Calculated properties

Formula, Space group, Case, Theory, Remark, γ_surf [J m⁻²], observed
monoclinic ZrO2 (0 0 1) surface, P21/c, 10.4 Å thick film, r2SCAN, doubtful: it includes the strain energy of another functional's geometry, 1.55, "ZrO2 (monoclinic, P21/c): mean surface energy 3.4 J/m² (surface enthalpy, anhydrous surface, averaged over facets, calorimetry on nanoparticles)"
In, I4/mmm, "(110) surface, 7.3 Å film", PBE, -, 0.34, "In (I4/mmm): mean surface energy 0.674 J/m² (high temperature, near melting point)"
hexagonal Ca1 Mg1 Si1 (11-20) surface, P-6m2, 11.4 Å thick film, PBEsol, -, 0.97, -
orthorhombic As2 Si4 V3 (0 0 1) surface, C222, 12.9 Å thick film, LDA, doubtful: it includes the strain energy of another functional's geometry, 2.16, -
monoclinic ordered InAs0.5Sb0.5 (0 1 0) surface, Cm, 11.4 Å thick film, PBEsol, -, 0.42, -
orthorhombic ordered Ge0.5Si0.5O2 (1 1 0) surface, C2221, 5.1 Å thick film, vdW-DF-cx, doubtful: it includes the strain energy of another functional's geometry, 0.64, -
rock-salt PbSe, Fm-3m, "(110) surface, 4.4 Å film", r2SCAN, doubtful: it includes the strain energy of another functional's geometry, 0.23, -
trigonal As1 In2 N1 (11-20) surface, P3m1, 5.8 Å thick film, PBEsol, -, 0.48, -